Calculated properties

the third intermediate in the aqueous oxidation of the Si-P bond of SiH2(OH)-PH2 (a cluster model of phosphorus-doped silicon) by peracetic acid, 3 further explicit waters, etchant at 1 mol/L, multistep oxidation; at this point: with the bond whole after the oxidant has split by B3LYP-D4/C-PCM → length of the Si–P bond to the leaving group 2.301 Å
wurtzite ZnO (P63mc), Pd on Zn's site, net spin 2 μB at charge +2 and 3 μB at charge +1 by DD-r2SCAN (remark: a lower electronic state was found; one vibration describes it poorly; such values missed their lab check) → ħΩ (charge +2, +2/+1 configuration coordinate) 41 meV, SHR in charge state +1, from the geometry of charge state +2 41, ħΩ (charge +1, +2/+1 configuration coordinate) 38 meV, PL FWHM (0 K, electron capture, initial charge +2) 0.43 eV